We ran the study of adsorption in HSE06 (starting from r2SCAN+rVV10's structures) on the (100) monoclinic CoSiTe surface (P2_1/c, no. 14) (slab: large) and found that its HSE06 adsorption energy of CO is -1.73 eV.